Hg5Se4Te (R3m), +1.5% biaxial strain in the (0001) plane; SOGGA11; cell volume per atom 34.5 A^3/atom
Ag2LiSbSe4 (No. 111); DFT-PBEsol; density 4.215 g/cc; avg. NN distance r_NN 2.575 Å; a 6.395 Å; c-axis lattice parameter 6.361 Å; average distance from the Sb site to its 4 nearest neighbors 2.506 Å